Calculated properties

1. ferroelectric orthorhombic HfO2, N at the O position adjacent to Al at the Hf position, charge +3, spin 1/2, on the O site with 3 Hf at a mean 2.10 Å, about C1 symmetry, nucleus: O with 1 Al at 1.89 Å and 3 Hf at 2.15 to 2.26 Å, 2.59 Å from the atom with the most spin: PBEsol on HSE06 geometries (remark: the electron may be partly the host's own) isotropic hyperfine parameter a for ¹⁷O -0.09 MHz, anisotropic ¹⁷O hyperfine coupling constant b (A∥ = a + 2b) -2.23 MHz, oxygen-17 quadrupole coupling constant (QCC) -1.88 MHz, Voronoi spin population of the atom 0.013 electrons